First-principles data

Formula	Symmetry	System	Theory	Remark	Result
zinc-blende ZnS	-	zinc divacancy, charge -2, atom: S with 1 S at 2.13 Å and 2 Zn at 2.38 Å, 1.7 Å from the defect	DFT-r2SCAN	-	ground-state partial charge on sulfur from Bader analysis -0.41 e; Δq$_{Bader}$(S) relative to the pristine bulk 0.53 e
additional S atom in a-Ti$_{37}$Al$_{27}$C$_{36}$	-	in one cell, at the most stable site, with nearby atoms Al 2.32, Ti 2.34, Ti 2.40, Ti 2.52, Ti 2.59 Å away	DFT-r2SCAN	a most stable site has a host atom moved to another place, and a lower one may have been missed; a learned potential made the glass	atoms-in-molecules (AIM) net charge on the S atom -1.55 e; est. partial vol. of S 16.1 Å³; greatest distance moved by a host atom (one of the carbon atoms) 4.73 Å
2H-MoS$_2$	-	substitutional tantalum impurity at the molybdenum site next to a substitutional fluorine impurity at the sulfur site, 2H polytype, experimental lattice constants, charge state 0	DFT-r2SCAN	-	mean Bader charge per atom for 2 S atoms lying 3.4 Å from the defect center -0.63 e; Bader charge of one Mo atom 4.0 Å from the defect center 1.24 e; mean Bader charge per atom for 2 S atoms lying 4.1 Å from the defect center -0.63 e; Bader charge of one S atom 4.5 Å from the defect center -0.61 e
monoclinic HfO$_2$	P2$_1$/c	substitutional sulfur impurity at the oxygen site next to a substitutional magnesium impurity at the hafnium site, charge +2, on the O site with 3 Hf at 2.04 to 2.14 Å, atom: S with 2 O at 1.57 to 1.62 Å, 1 Mg at 2.34 Å and 2 Hf at 2.64 to 3.31 Å, part of the defect	DFT-r2SCAN	-	ground-state partial charge on sulfur from Bader analysis 1.16 e